DFT results

r2SCAN+rVV10 run on Cs3AuI2 in P-3m1 finished: cooling rate of a hot electron by polar phonons = 0.682 eV/ps, mass of a hot electron = 0.666 mₑ, difference 1/ε∞ − 1/ε0 behind the cooling = 0.1355